Simulation summary

Sc₂ZnSiO₆ in R3; HLE16; electron band mass 2.97 m_0